Calculated properties

compound, symmetry, method, distance between the nearest copper and indium atoms [Å], distance between the nearest yttrium and copper atoms [Å], distance between the nearest yttrium and indium atoms [Å]
YCuIn2, I4/mmm, DFT-r2SCAN, 2.76, 2.93, 3.20